First-principles data

MgO, +3% strain along [111], no Poisson relaxation by HSE06@PBE => calculated band gap 6.12 eV; vs measured: unstrained MgO (rock-salt, Fm-3m): band gap = 7.8 eV (approximate)